DFT results

r²SCAN+rVV10 gives Cs₂P₃(001) in Fmmm, orthorhombic (half a layer of Cs termination above P, from the bulk band edges) (remark: The ionisation energy lies outside the usual range, so it may be wrong) an electron affinity of 0.4 eV.
HSE predicts that CdIn₄As₄Se(112̄0) in R3m, rhombohedral (CdIn₄As₄Se termination above CdIn₄As₄Se, from the bulk band edges) has an electron affinity of 4.8 eV.
HSE gives MgGa₂GeN₄(110) in I4̄2m, tetragonal (N termination above 2 Ga, from the bulk band edges) an electron affinity of 3.5 eV.
HSE gives the (110) facet of LuAG (LuAG) (half a layer of Al termination above O, from the bulk band edges) an electron affinity of 1.6 eV.